Calculated properties

## hexagonal lanthanum sesquioxide, C interstitial defect (C_i)
HSE06 hybrid DFT results
remark: r2SCAN misplaces the host's 4f levels; a lower state may be missing; a charge may not be stable; the host's gap may be too narrow; this method missed its lab check
transition level above valence band (0/-1): 3.64 eV
transition level below conduction band (0/-1): 1.63 eV
transition level above valence band (-1/-2): 3.80 eV
transition level below conduction band (-1/-2): 1.47 eV

## α-quartz silicon(IV) oxide (P3221), O self-interstitial (O_i), in its lowest form at each charge
HSE06 hybrid DFT results
remark: not checked against measurements
transition level above valence band (-1/-2): 4.40 eV
pressure coefficient of the transition level's height above the valence band (-1/-2): 119 meV/GPa
pressure coefficient of the transition level's depth below the conduction band (-1/-2): -14 meV/GPa